Calculated properties

According to r2SCAN+rVV10, C5H4LiNO3S [P-1] has an elastic modulus c11 of 52.9 GPa, an elastic modulus c12 of 12.9 GPa, an elastic modulus c13 of 20.1 GPa, an elastic modulus c22 of 25.9 GPa, an elastic modulus c23 of 13.4 GPa and an elastic modulus c33 of 24.3 GPa. According to r2SCAN meta-GGA, 193Ir Mössbauer spectroscopy of MnCoIr6 [P4/mmm] has a ⟨δ⟩ relative to Ir metal of 0.46 mm/s. According to r2SCAN meta-GGA, Nb5V [Cmmm] has a closest Nb–Nb contact distance of 2.81 Å and a nearest-neighbour Nb–V distance of 2.81 Å. At the r2SCAN+rVV10 level, CrSnSe2 [P21/m] shows a nearest-neighbour Cr–Se distance of 2.48 Å and a nearest-neighbour Sn–Se distance of 2.90 Å. According to r2SCAN meta-GGA, Y2Zr3Zn2 [R3m] has a real part of the dielectric constant at a wavelength of 633 nm of 0.23 and an imaginary part of the dielectric constant at a wavelength of 633 nm of 26. According to r2SCAN meta-GGA, Hf2ZnN [P63/mmc] has an average interband dielectric loss factor ε″ over the 800–2500 nm band of 24. According to r2SCAN+rVV10, PbGe2Br6 [C2/m] has a me* of 0.45 mₑ. At the r2SCAN+rVV10 level, C17H13NO4Ti [P21] shows an electron effective mass mn* (density of states) of 6.5 mₑ, an effective DOS Nc (T = 300 K) of 4.1e+20 per cm³, an energy separation to the next conduction band of 0.00 eV, a mh* of 10 mₑ, a density of states effective mass of holes of 14 mₑ and a valence band effective density of states Nv at 300 K of 1.3e+21 per cm³.